Computed values

According to ωB97M-V/SMD//B3LYP-D4 with 12 explicit outer waters, the 2-electron reduction of aqueous [As(C2O4)(OH)4]⁻ to [As(C2O4)(OH)2]⁻ with uptake of 2 H⁺ and loss of 2 H2O (ligand, in any protonation state: oxalate) (remark: the method's mean absolute error on like measurements is 0.19 V) has an E° vs SHE of 0.50 V.
At the r²SCAN-D4/SMD//B3LYP-D4 with no outer waters and a literature proton hydration energy level, the aqueous half-reaction [WOF(OH)3]⁻ + H2O + e⁻ ⇌ [WF(OH)5]²⁻ (remark: the same calculation in ωB97M-V/SMD missed its lab check; the method's mean absolute error on like measurements is 0.26 V) shows an E° vs SHE of -2.19 V.